r²SCAN gives Pd migration by the interstitial mechanism in NbB2 (P6/mmm) a Bader charge on Pd at the saddle point of -0.58 e, a μ(Pd) at the transition state of 0 μ_B, a defect relaxation volume in the saddle-point configuration of 25.6 Å3, a minimum Pd-B distance at the transition state of 2.03 Å and a minimum Pd-Nb distance at the transition state of 2.23 Å.

r²SCAN predicts that Pd on N's site in Ta5N6 (P63/mcm) has a Bader charge on Pd of -0.43 e, a Pd site moment, m(Pd) of 0 μ_B, an Ω<sub>rel</sub> of 6.7 Å3, a closest Pd-N contact of 2.36 Å and a closest Pd-Ta contact of 2.56 Å.

r²SCAN predicts that the Pd<sub>N</sub> defect in cubic tungsten mononitride (Pm-3m, cubic) has a Bader charge on Pd of -0.41 e, a Pd site moment, m(Pd) of 0 μ_B, an Ω<sub>rel</sub> of 9.4 Å3, a closest Pd-N contact of 2.33 Å and a closest Pd-W contact of 2.53 Å.

r²SCAN predicts that vacancy-assisted Pd migration in cubic RuTi (Pm-3m, cubic) (substitutional on the Ru site, paired with V_Ru) has a Bader charge on Pd at the saddle point of -1.42 e, a μ(Pd) at the transition state of 0 μ_B, a defect relaxation volume in the saddle-point configuration of 3.2 Å3, a minimum Pd-Ti distance at the transition state of 2.66 Å and a minimum Pd-Ru distance at the transition state of 3.02 Å.

r²SCAN predicts that the Pd<sub>Nb</sub> defect in hexagonal niobium(III) nitride (P-6m2, hexagonal) has a Bader charge on Pd of 0.03 e, a Pd site moment, m(Pd) of 0 μ_B, an Ω<sub>rel</sub> of 0.5 Å3, a closest Pd-N contact of 2.38 Å and a closest Pd-Nb contact of 2.80 Å.

r2SCAN on r2SCAN+rVV10 geometries gives a surface Pd atom (bonded to 9 Pd, and to O of the adsorbate; level with the adsorbate-free surface's top heavy atom; one of 3 alike) beside reacted H2O2 (split into 2 × OH (on Pd)) on bare Pd(111) slab (adsorbed at an areal density of 0.95/nm²) (remark: other products may be lower) a Bader effective charge of palladium in the ground state of 0.19 e, a q<sub>Bader</sub>(Pd) with the core hole (hole charge included) of 0.31 e and an initial-state Pd 3d5/2 CLS range over like atoms (max − min) of 0.23 eV.

r²SCAN gives a single interstitial Pd atom in a-Ru<sub>50</sub>Zr<sub>50</sub> (initial guess: largest voids, structure relaxed, mean across sites) (remark: a learned potential made the glass) a Q<sub>B</sub>(Pd) at the TS of the lowest-E<sub>a</sub> hop of -1.08 e, a V<sub>B</sub>(Pd) at the TS of the lowest-E<sub>a</sub> hop of 20.9 Å3, a magnetic moment on Pd at the transition state for the lowest-energy-barrier hop of 0 μ_B and a shortest interatomic distance to Pd at the saddle point of the minimum-barrier jump of 2.56 Å.

r²SCAN gives vacancy-assisted Pd migration in hexagonal tantalum(III) nitride (P-6m2, hexagonal) (substitutional on the N site, paired with V_N) a Bader charge of Pd in the lowest-energy configuration of -0.97 e, a μ(Pd) in the lowest-energy state of 0 μ_B, a ΔV<sub>rel</sub> (ground state) of 14.6 Å3, a shortest Pd-Ta distance in the lowest-energy state of 2.37 Å and a shortest Pd-N distance in the lowest-energy state of 2.62 Å.

r²SCAN gives cleavage through a sheet of Pd on Mo sites in the (001) plane of MoSi2 (I4/mmm) (C11b structure, 2.44 Pd per nm² or 1 per 4 primitive cells of the plane, neutral cell, cut between atomic planes 1.33 Å apart, with Si outermost on both sides, with Pd on the relaxed surface after cleaving) a Bader charge on Pd of -0.90 e, a closest Pd-Si contact of 2.373 Å and a signed perpendicular distance Δz of Pd above the outermost atom of the host of -1.52 Å.